[PBE+D3(BJ)] Bi₂Sb₂STe₂Se₃ (space group Pm): alloy formation enthalpy from the Pm parent compounds Bi₂Sb₂STe₅ and Bi₂Sb₂SSe₅ = 10.85 meV per atom
[revPBE] TiH2, (101) film, about 8 Å thick: density of states within about 0.2 eV of the Fermi energy = 0.510 states/eV per atom
[DFT (PBEsol)] GeSi₅ (space group P3m1), neutral germanium-site vacancy, in the germanium-rich limit, using a cell of 24 atoms (remark: doubtful: it includes the strain energy of another functional's geometry): formation energy = 3.40 eV
[AM05] WGeSi (space group I4mm): density of states within about 0.4 eV of the Fermi energy = 0.191 states/eV per atom
[HSE06@PBE] Zn₂Mg₃O₅ (space group Immm), (010)-oriented surface, 4.2 Å thick layer: E_vac − E_CBM = 2.50 eV
[PET-OMAD-S (machine-learned potential)] SnPbSe₂ (space group R3̄m), (112̄0)-oriented surface, 6.4 Å thick layer: surface energy σ = 0.58 J m-2
[r2SCAN meta-GGA] Ga₃In₂As₄Sb (space group R3m), (112̄0)-oriented surface, 8.4 Å thick layer: computed minimum vertical band gap = 1.296 eV
[DFT-LDA] ZrHfCO (space group R3m), neutral carbon-site vacancy, cell size N_atoms = 28: density of states within about 0.4 eV of the Fermi energy = 0.386 states/eV per atom